[DFT (PBEsol)] L12 Fe3Pt (Pm-3m), Si substituting for Fe, 1 in 24: lattice constant a = 3.667 Å, mean distance from the doped site to its 12 nearest neighbours = 2.591 Å, change in volume per atom = -0.558 %
[HSE06 hybrid DFT] Na3Mn2SbO6 (C2/m), Pb substituting for Mn, 1 in 6: lattice constant a = 5.611 Å, lattice constant b = 9.654 Å, lattice constant c = 5.768 Å, mean distance from the doped site to its 6 nearest neighbours = 2.435 Å, change in volume per atom = 4.615 %
[r2SCAN meta-GGA] Pd8Co (I4/mmm, tetragonal): lattice constant a = 8.243 Å, lattice constant c = 3.879 Å
[r2SCAN meta-GGA] ZnCd4MgTe6 (P3m1, trigonal), Ga substitutional on Cd (GaCd) (site 3 of 4), site fraction 1/12: lattice constant a = 4.563 Å, lattice constant c = 22.52 Å, mean distance from the doped site to its 4 nearest neighbours = 2.770 Å, change in volume per atom = -0.130 %